Ga5P4Sb [#8] by PBEsol -> E_form -0.3 eV atom⁻¹
Hf5Te8 [#12] by OFR2 (remark: doubtful: it includes the strain energy of another functional's geometry) -> E_form -0.9 eV atom⁻¹
ZrNiSi2 [#63] by PBEsol -> E_form -0.8 eV atom⁻¹
YNiAlGa [#36] by HSE06 -> E_form -0.7 eV atom⁻¹
Y3PS2 [#164] by BEEF-vdW (remark: doubtful: it includes the strain energy of another functional's geometry) -> E_form -2.0 eV atom⁻¹
ZrPt2S2Se4 [Cm] by r2SCAN+D3(BJ) -> E_form -0.8 eV atom⁻¹
AlGeTe3 [Cmc21], sheet, 1 layer by HSE06 (remark: doubtful: it includes the strain energy of another functional's geometry) -> E_form -0.2 eV atom⁻¹
Si2As2O [#36] by r2SCAN -> E_form -0.8 eV atom⁻¹
Ra2LaOsO6 [Fm-3m] by TM (remark: not the ground state; doubtful: it includes the strain energy of another functional's geometry) -> E_form -2.5 eV atom⁻¹
AuCu5 [#189] by r2SCAN-L (remark: doubtful: it includes the strain energy of another functional's geometry) -> E_form 0.0 eV atom⁻¹
Y5TaNbO12 [#5] by MACE-MPA-0 (machine-learned potential) -> E_form -3.5 eV atom⁻¹
TaCoNiSi3 [#160] by r2SCAN -> E_form -0.4 eV atom⁻¹
Ca2SnS4 [Pbam] by LDA (remark: doubtful: it includes the strain energy of another functional's geometry) -> E_form -1.6 eV atom⁻¹
CaIn2Ir4Sn4 [#121] by r2SCAN+SOC (remark: doubtful: it includes the strain energy of another functional's geometry) -> E_form -0.5 eV atom⁻¹
Zr2Ti4NbN7 [Immm] by r2SCAN -> E_form -1.8 eV atom⁻¹
BaMgBiH [#156] by PBEsol -> E_form -0.7 eV atom⁻¹